## Al5CuCo [R3m, No. 160]
EAM (force field) results
remark: doubtful: it relaxed to a cell whose proportions differ from the given one's by over 8%
lowest optical phonon at the zone centre (negative if imaginary): 50.88 cm⁻¹

## Zn2Cd3SSe4 [R3m, No. 160]
MACE-MPA-0+D3(BJ) (machine-learned potential) results
lowest optical phonon at the zone centre (negative if imaginary): 20.62 cm⁻¹

## Sr2PdAg [P21/m]
PET-OMat-S (machine-learned potential) results
lowest optical phonon at the zone centre (negative if imaginary): 50.09 cm⁻¹

## AuPdSrAs2 [P4/nmm, No. 129]
PBEsol results
lowest optical phonon at the zone centre (negative if imaginary): 28.40 cm⁻¹

## NaBeP [P-6m2]
PBEsol results
lowest optical phonon at the zone centre (negative if imaginary): 148.3 cm⁻¹
mean electronic relative permittivity: 7.126
long-wavelength refractive index (mean over directions): 2.670

## Ga3InTeSe3 [Cm, No. 8]
rVV10 results
lowest optical phonon at the zone centre (negative if imaginary): 42.18 cm⁻¹

## GaInNSb [Pmn2_1, No. 31]
MACE-MPA-0 (machine-learned potential) results
lowest optical phonon at the zone centre (negative if imaginary): 45.67 cm⁻¹

## ordered In0.8Ga0.2As [I-4m2, No. 119]
MACE-MPA-0 (machine-learned potential) results
lowest optical phonon at the zone centre (negative if imaginary): 44.83 cm⁻¹

## Pd2CoHf6 [Amm2, No. 38]
PBEsol results
lowest optical phonon at the zone centre (negative if imaginary): 46.21 cm⁻¹

## Zn6HfSc5 [Cmmm, No. 65]
PBEsol results
lowest optical phonon at the zone centre (negative if imaginary): 54.70 cm⁻¹

## Ag3RhCa4 [R-3m, No. 166]
PET-OMAD-S (machine-learned potential) results
lowest optical phonon at the zone centre (negative if imaginary): 53.00 cm⁻¹

## AlFe2 [I4/mmm, No. 139]
PBEsol results
remark: doubtful: it relaxed to a cell whose proportions differ from the given one's by over 8%
lowest optical phonon at the zone centre (negative if imaginary): 241.8 cm⁻¹